DFT results

When the band of the Mo-O stretch of O bonded to Mo and Si (mixed with the Si-O stretch of O bonded to Mo and Si; bend of OH bonded to Si; one mode per cell) at the reacting site before the step O-MoCl4* + BEt3 → O-MoEtCl3* + BEt2Cl (earlier: MoCl5 binds at O-H and loses Cl as HCl) on α-cristobalite SiO2(101) with 4.9 single silanols per nm² (1.6 nm² cell) is calculated with DFT-PBEsol (remark: such values missed their lab check in r2SCAN+rVV10), the harmonic wavenumber is 954 cm-1.